- Mg6Ga3SiGe2 in C2: PBEsol aggregate compressional wave velocity VP 4.979 km/s, transverse elastic wave velocity in the polycrystal 2.667 km/s, Debye temperature from elastic constants 329.9 K
- GdGaO3 (gadolinium orthogallate) in R3c: r²SCAN aggregate compressional wave velocity VP 5.648 km/s, transverse elastic wave velocity in the polycrystal 3.129 km/s, Debye temperature from elastic constants 463.9 K
- MgCoSb in F-43m: PET-OMat-S (machine-learned potential) aggregate compressional wave velocity VP 4.837 km/s, transverse elastic wave velocity in the polycrystal 2.624 km/s, Debye temperature from elastic constants 329.3 K
- TaTiC in Pmmn: PBEsol aggregate compressional wave velocity VP 5.534 km/s, transverse elastic wave velocity in the polycrystal 2.737 km/s, Debye temperature from elastic constants 387.6 K
- Mo3Cu in Pm-3n: PBEsol aggregate compressional wave velocity VP 6.283 km/s, transverse elastic wave velocity in the polycrystal 3.261 km/s, Debye temperature from elastic constants 447.2 K
- LiHfPdGa in F-43m: PET-OMAD-S+D3(BJ) (machine-learned potential) aggregate compressional wave velocity VP 4.460 km/s, transverse elastic wave velocity in the polycrystal 2.268 km/s, Debye temperature from elastic constants 309.4 K
- Ca3PbF8 in Pm-3m: optPBE-vdW aggregate compressional wave velocity VP 5.220 km/s, transverse elastic wave velocity in the polycrystal 2.717 km/s, Debye temperature from elastic constants 367.5 K
- MoW3C4 in Cm: HSE06 aggregate compressional wave velocity VP 5.132 km/s, transverse elastic wave velocity in the polycrystal 2.776 km/s, Debye temperature from elastic constants 413.4 K